orthorhombic perovskite barium metaplumbate
functional: PBE+D3(BJ)
remark: doubtful: it includes the strain energy of another functional's geometry
formation energy per atom: -1.80 eV per atom

alpha-germanium selenide
functional: rev-vdW-DF2
formation energy per atom: -0.26 eV per atom
measured: formation enthalpy -50.3 kJ/mol (298.15 K)

TiTa5C6 (space group P-3m1, trigonal)
functional: PET-OMat-S (machine-learned potential)
formation energy per atom: -0.70 eV per atom

Mo2Se3Te (space group P3m1)
functional: rev-vdW-DF2
formation energy per atom: -0.56 eV per atom